Computed values

Compound & Symmetry & Functional & Result \\
\hline
AsSe2 & C2 & Boltzmann equation in r2SCAN+rVV10 & off-diagonal share of the lattice thermal conductivity at 300 K from r2SCAN Boltzmann transport 10.93 %; max-to-min anisotropy ratio of the phonon thermal conductivity at 300 K from r²SCAN BTE calculations 5.16; lattice thermal conductivity along the least conductive direction at 300 K (BTE, r2SCAN) 0.28 W m-1 K-1; mean relative phonon linewidth at 300 K (BTE, r2SCAN) 2.29 %; mean phonon thermal conductivity κph at 300 K calculated using r2SCAN with van der Waals corrections 1 W m-1 K-1 \\
manganese iron germanide Mn2Fe3Ge & I4_1/amd & r2SCAN meta-GGA & largest atom-resolved magnetic moment 3.20 Bohr magnetons; μ_0M_s 0.00 T; Fermi-level spin polarization magnitude 0.00 %; ferromagnetic stabilization energy relative to the lowest competing magnetic order -13 meV per magnetic atom \\